Computed values

* a-InGaZnO4 obtained at a quenching rate of 270 K ps⁻¹, Ga atom (bonded to 4 O; 3.58 Å from the defect) at an O vacancy (charge +2; the missing O was bonded to 1 In, 1 Ga and 1 Zn; nearest metals In at 2.6 Å, Zn at 2.7 Å, Zn at 2.8 Å, Ga at 2.9 Å and In at 3.1 Å): LAK on r2SCAN geometries (remark: such values missed their lab check; a learned potential made the glass; includes a lasting rearrangement of the glass) ⁷¹Ga quadrupole coupling C_Q (eQV_zz/h) 21.1 MHz